Computed values

r²SCAN gives orthorhombic TiRuHf₂O₈ [No. 21] an average DOS within approximately ±0.4 eV of the Fermi level of 0.248 states/eV per atom, an electron spin polarization in an energy window around E_F of -99.45 % and a largest local spin magnetic moment μ_spin of 1.153 μ_B. RPBE predicts that K2CoSe2 [Ibam] (no spin) has an average DOS within approximately ±0.4 eV of the Fermi level of 1.040 states/eV per atom. LDA gives trigonal Ge₂C [No. 156] (at 6 GPa) an average DOS within approximately ±0.4 eV of the Fermi level of 0.146 states/eV per atom. r²SCAN+rVV10 predicts that Re2WMoTe8 [Pm] (at 3 GPa) has an average DOS within approximately ±0.4 eV of the Fermi level of 0.363 states/eV per atom.